First-principles data

* single Au adatom on monolayer MoS2: r²SCAN+rVV10 distance to the nearest S atom (at its lowest site) 2.30 Å, height above the clean surface's outermost atom (at its lowest site) 2.27 Å, Bader charge (at its lowest site) -0.06 e, magnitude of its Hirshfeld spin moment (at its lowest site) 0.64 μB